Formula  Symmetry  Case  Functional  Remark  Result
WRe$_{3}$Se$_{2}$Te$_{6}$  P3m1, #156  -  DFT (LDA)  -  density of states within about 0.4 eV of the Fermi level 0.693 states/eV per atom; spin polarisation near the Fermi level 7.74 %; largest spin moment on one atom 0.463 μB
hexagonal Ta5Si3  P63/mcm  -2% biaxial strain in the (0001) plane  DFT-PBEsol  -  density of states within about 0.4 eV of the Fermi level 0.584 states/eV per atom
AlB$_{2}$Sb$_{3}$  P-6m2, #187  -  DFT-r2SCAN  -  density of states within about 0.4 eV of the Fermi level 0.308 states/eV per atom
Ta4NbVN6  P-6  -  LAK  -  density of states within about 0.4 eV of the Fermi level 0.148 states/eV per atom
ZrNbO$_{4}$  P2$_{1}$/m, #11  at p = 6 GPa  DFT-PBEsol  doubtful  density of states within about 0.4 eV of the Fermi level 0.550 states/eV per atom
TaW3O8  Pmmm  -1.5% biaxial strain in the (100) plane  DFT-PBEsol  -  density of states within about 0.4 eV of the Fermi level 0.394 states/eV per atom; energy relative to the unstrained cell 10.17 meV/atom; mean in-plane stress, positive in tension -9.463 GPa
Mg$_{2}$NiCd$_{2}$Zn  F222, #22  under uniaxial strain of +2% in the [100] direction  SCAN  -  density of states within about 0.4 eV of the Fermi level 0.285 states/eV per atom
Ti8C5  R-3m  +1.5% uniaxial strain along [0001]  DFT-PBE  -  density of states within about 0.4 eV of the Fermi level 0.520 states/eV per atom; energy relative to the unstrained cell 2.339 meV/atom; uniaxial stress, positive in tension 3.989 GPa
ordered Hf$_{0.25}$Ti$_{0.75}$Si$_{2}$  Amm2, #38  -  optB86b-vdW  -  density of states within about 0.4 eV of the Fermi level 0.289 states/eV per atom
TiIr$_{3}$O$_{8}$  P2/m, #10  under uniaxial strain of +3% in the [001] direction  vdW-DF2  -  density of states within about 0.4 eV of the Fermi level 0.459 states/eV per atom; energy relative to the unstrained cell 3.179 meV/atom; uniaxial stress, positive in tension 3.140 GPa
HfZrVRe$_{3}$  P6$_{3}$mc, #186  -  LAK  -  density of states within about 0.4 eV of the Fermi level 0.624 states/eV per atom
RuCoNi$_{2}$Si$_{8}$  Cmmm, #65  (001) in-plane biaxial strain of +0.75%  DFT-PBE  -  density of states within about 0.4 eV of the Fermi level 0.283 states/eV per atom; energy relative to the unstrained cell 0.956 meV/atom; mean in-plane stress, positive in tension 1.638 GPa